amorphous Al2O3 surface with an OH density of 7.2 nm⁻², MoOCl4 adsorbed on a full inhibitor layer of bis(dimethylamino)dimethylsilane (bound by SiMe2(NMe2)2 + H* → SiC4H12N* + C2H7N; 1.8 per nm²), less one molecule per cell,, 1.11 nm² cell; r2SCAN+rVV10 (remark: not checked against measurements; one patch of a glass that a learned potential made; the slab has a lower form); molecular adsorption energy (negative if bound): -1.06 eV
amorphous HfO2 surface with an OH density of 6.7 nm⁻², tetrakis(dimethylamido)hafnium adsorbed on a full inhibitor layer of butylphosphonic acid (bound by BuPO3H2 + OH* → PC4H10O3* + H2O; 3.3 per nm²), 1.19 nm² cell; HSE06-D3(BJ)//r2SCAN+rVV10 (remark: not checked against measurements; one patch of a glass that a learned potential made); molecular adsorption energy (negative if bound): -0.80 eV